First-principles data

We ran DFT (PBEsol) on Mg$_{3}$CaC$_{8}$ [#71] (remark: doubtful: the cell and its end members may not have kept one structure) and found that its energy relative to the composition-weighted average of MgC$_{2}$ and CaC$_{2}$ in their P42/mnm forms is 29.47 meV atom⁻¹.